DFT results

Within MS0, the (010) facet of monoclinic TiNiCu2 intermetallic (P2_1/m) (7.5 Å film) is found to have an average DOS within approximately ±0.2 eV of the Fermi level of 0.664 states/eV per atom.
Within r²SCAN, Hf2PdNi3Al2 (P3m1) is found to have an average DOS within approximately ±0.2 eV of the Fermi level of 0.560 states/eV per atom.
Within GGA-PBEsol, the (010) facet of monoclinic Cu2SiTe3 (Cc) (12.5 Å film) is found to have a surface formation energy of 0.41 J m⁻².
CrPt7 (Fm-3m) was studied in r2SCAN+rVV10, where its average DOS within approximately ±0.4 eV of the Fermi level equals 1.215 states/eV per atom, its electron spin polarization in an energy window around E_F equals 24.07 % and its max. atomic spin moment m_s equals 3.418 Bohr magnetons.